{"formula": "a 4-layer stack of MoSe2 in AbA CaC AbA BaB stacking", "case": "sites lettered from the bottom, anions in capitals", "xc": "rev-vdW-DF2", "remark": "not checked against measurements", "separation of the closest atomic planes of layers 1 and 2 (numbered bottom to top) [angstrom]": 3.155, "separation of the closest atomic planes of layers 2 and 3 (numbered bottom to top) [angstrom]": 3.156, "separation of the closest atomic planes of layers 3 and 4 (numbered bottom to top) [angstrom]": 3.162}
{"formula": "5-layer stack of BN in Ab Ca Bc Ca Ab stacking", "case": "atomic planes listed from the bottom, A/B/C for anions and a/b/c for cations", "xc": "optB86b-vdW", "remark": "not checked against measurements", "separation of the closest atomic planes of layers 1 and 2 (numbered bottom to top) [angstrom]": 3.258, "separation of the closest atomic planes of layers 2 and 3 (numbered bottom to top) [angstrom]": 3.247, "separation of the closest atomic planes of layers 3 and 4 (numbered bottom to top) [angstrom]": 3.247, "separation of the closest atomic planes of layers 4 and 5 (numbered bottom to top) [angstrom]": 3.258}
{"formula": "a 3-layer stack of MoS2 in AbA BaB AbA stacking", "case": "sites lettered from the bottom, anions in capitals", "xc": "LDA", "remark": "not checked against measurements", "separation of the closest atomic planes of layers 1 and 2 (numbered bottom to top) [angstrom]": 2.927, "separation of the closest atomic planes of layers 2 and 3 (numbered bottom to top) [angstrom]": 2.927}
{"formula": "5-layer stack of WS2 in AbA BaB AcA CaC AcA stacking", "case": "atomic planes listed from the bottom, A/B/C for anions and a/b/c for cations", "xc": "LDA", "remark": "not checked against measurements", "separation of the closest atomic planes of layers 1 and 2 (numbered bottom to top) [angstrom]": 2.948, "separation of the closest atomic planes of layers 2 and 3 (numbered bottom to top) [angstrom]": 2.941, "separation of the closest atomic planes of layers 3 and 4 (numbered bottom to top) [angstrom]": 2.951, "separation of the closest atomic planes of layers 4 and 5 (numbered bottom to top) [angstrom]": 2.948}
{"formula": "a stack of MoSe2, MoSe2 and WSe2 (bottom to top) in AbA CaC AbA stacking", "case": "sites lettered from the bottom, anions in capitals, strained to a common lattice", "xc": "LDA", "remark": "not checked against measurements", "separation of the closest atomic planes of layers 1 and 2 (numbered bottom to top) [angstrom]": 3.042, "separation of the closest atomic planes of layers 2 and 3 (numbered bottom to top) [angstrom]": 3.069}
{"formula": "5-layer stack of WSe2 in AbA CaC BcB CaC AcA stacking", "case": "atomic planes listed from the bottom, A/B/C for anions and a/b/c for cations", "xc": "r²SCAN+rVV10", "separation of the closest atomic planes of layers 1 and 2 (numbered bottom to top) [angstrom]": 3.279, "separation of the closest atomic planes of layers 2 and 3 (numbered bottom to top) [angstrom]": 3.272, "separation of the closest atomic planes of layers 3 and 4 (numbered bottom to top) [angstrom]": 3.273, "separation of the closest atomic planes of layers 4 and 5 (numbered bottom to top) [angstrom]": 3.265}
{"formula": "a 3-layer stack of WSi2N4 in AbBcBbA BcCaCcB AbBcBbA stacking", "case": "sites lettered from the bottom, anions in capitals", "xc": "r²SCAN+rVV10", "separation of the closest atomic planes of layers 1 and 2 (numbered bottom to top) [angstrom]": 2.993, "separation of the closest atomic planes of layers 2 and 3 (numbered bottom to top) [angstrom]": 2.993}
{"formula": "5-layer stack of H-MoTe2 in AbA BcB CaC AbA BcB stacking", "case": "atomic planes listed from the bottom, A/B/C for anions and a/b/c for cations", "xc": "optB86b-vdW", "remark": "not checked against measurements", "separation of the closest atomic planes of layers 1 and 2 (numbered bottom to top) [angstrom]": 3.445, "separation of the closest atomic planes of layers 2 and 3 (numbered bottom to top) [angstrom]": 3.445, "separation of the closest atomic planes of layers 3 and 4 (numbered bottom to top) [angstrom]": 3.446, "separation of the closest atomic planes of layers 4 and 5 (numbered bottom to top) [angstrom]": 3.445}